r2SCAN+rVV10 run on Si(100)-(2×1) slab fully H-capped at the dimers, one H per dimer atom, etch step H2O2(g) → H2O (near the surface, with no covalent bond to it) + O (on its neighbour Si and a further Si), with the surface's Si-Si parted (the first reaction of H2O2 near the Si-Si back bond of (*Si)2(*SiH)SiH), 1.18 nm² cell finished: O-O distance at the transition state, a bond that the reaction breaks = 1.73 angstrom, lower bound on the barrier's imaginary frequency along the reaction coordinate at the transition state = 408 1/cm